Computed values

HfTi2PdNi3P4 (Pm), 6 GPa; MS-B86bl; mean density of states in a window of roughly ±0.4 eV centred on EF 0.329 states/eV per atom
Ti3S4Te2 (P3m1); optB88-vdW; mean density of states in a window of roughly ±0.2 eV centred on EF 0.395 states/eV per atom
Ti3VRu2Si4 (Amm2), under uniaxial strain of +1.5% in the [010] direction; DFT (PBEsol); cell volume per atom 14.1 Å³/atom
KGdRu2O6 (P4/mmm); SevenNet-l3i5 (machine-learned potential); cell volume per atom 12.4 Å³/atom
Ca6Sc2O (Fm-3m); HISS; cell volume per atom 31.6 Å³/atom
Cs2PdTeO6 (P-3m1); PET-OMAD-S (machine-learned potential); single-crystal elastic constant C44 1.28 GPa; Hill-averaged Poisson ratio 0.339
PdNi4In (P-6m2); DFT-LDA; mean density of states in a window of roughly ±0.2 eV centred on EF 1.486 states/eV per atom; near-EF spin polarization -41.23 %; largest on-site spin moment 0.330 μ_B
K2TiN2 (P-3m1), +2.4% biaxial strain in (0001), no Poisson relaxation; optB86b-vdW; mean density of states in a window of roughly ±0.2 eV centred on EF 0.491 states/eV per atom